Computed values

crystal; symmetry; system; functional; result
orthorhombic Sn2InSbSe5; Cmc21; -; r2SCAN+rVV10; average volume per atom 27.4 Å^3/atom
SrCa2Al; -; (110)-oriented slab, about 8 Å thick (on the ordered crystal's own axes), with La for the outermost Ca; r²SCAN; work function Φ 2.95 eV